Computed values

PdRuF6 (R-3, #148), under biaxial strain of +1% in the (0001) plane, other dimensions fixed | HSE06 hybrid DFT | largest local magnetic moment (spin contribution) 1.722 Bohr magnetons
CuAgCoBr4 (I-4, #82), under uniaxial strain of +1.5% in the [110] direction | r2SCAN meta-GGA | largest local magnetic moment (spin contribution) 2.501 Bohr magnetons | elastic strain energy 0.271 meV/atom | uniaxial stress σ (positive in tension) 0.208 GPa
La2CrMoO8 (C2, #5), under uniaxial strain of +3% in the [001] direction | PBEsol0 | largest local magnetic moment (spin contribution) 1.855 Bohr magnetons
VGaF6 (R-3, #148), (0001) in-plane biaxial strain of +2.25% | MS2 | largest local magnetic moment (spin contribution) 1.817 Bohr magnetons
Y3MoO6 (R-3, #148) | mBEEF | largest local magnetic moment (spin contribution) 2.499 Bohr magnetons
Sr2CrNbO6 (C2/m, #12), uniaxial [010] strain of +3%, laterally clamped | DFT (PBEsol) (remark: not the ground state) | largest local magnetic moment (spin contribution) 2.362 Bohr magnetons | elastic strain energy 9.898 meV/atom | uniaxial stress σ (positive in tension) 8.572 GPa
KCoO2 (P4/nmm, #129), (001) in-plane biaxial strain of -1% | DFT (PBEsol) (remark: not the ground state) | largest local magnetic moment (spin contribution) 2.664 Bohr magnetons | elastic strain energy 1.628 meV/atom | average in-plane normal stress (+ tensile, − compressive) -1.800 GPa
caesium hexafluoroosmate(V) (R-3m, #166) | HSE06 hybrid DFT | largest local magnetic moment (spin contribution) 1.727 Bohr magnetons
NiSnF6 (R-3, #148) | WC+U | largest local magnetic moment (spin contribution) 1.829 Bohr magnetons
Li3RhO4 (Cmmm, #65), (010) in-plane biaxial strain of -2% | r²SCAN+D3(BJ) | largest local magnetic moment (spin contribution) 0.910 Bohr magnetons | elastic strain energy 4.677 meV/atom | average in-plane normal stress (+ tensile, − compressive) -4.575 GPa
MnIn2S2Se2 (P1, #1), with the lattice vectors of MnGa2S2Se2 | M08-HX | largest local magnetic moment (spin contribution) 4.461 Bohr magnetons
Mn2Hg2SeTe3 (P3m1) | MVS (remark: not the ground state) | largest local magnetic moment (spin contribution) 4.483 Bohr magnetons